{"compound": "ScIr2AuB2", "space_group": "Cmmm", "method": "r2SCAN+D3(BJ)-ATM", "energy of formation [eV per atom]": -0.36}
{"compound": "Nb3VSi2C2", "space_group": "No. 156", "system": "keeping the Nb3VGa2C2 lattice", "method": "r²SCAN", "resistivity at 300 K [μΩ cm]": 33.0}
{"compound": "Fr2AgAu5S4", "space_group": "No. 2", "method": "PBEsol", "transverse speed of sound in a polycrystal [km/s]": 0.856, "elastic Debye temperature [K]": 91.91}
{"compound": "IrRhCdGa", "space_group": "No. 216", "method": "RPA@r2SCAN", "energy of formation [eV per atom]": -0.26}